Simulation summary

With r²SCAN, we obtain for monoclinic Bi$_{3}$In$_{4}$LaO$_{12}$ (space group Pm) a mixing energy relative to BiInO$_{3}$ and LaInO$_{3}$ in the Pnma structure of 2.297 meV per atom.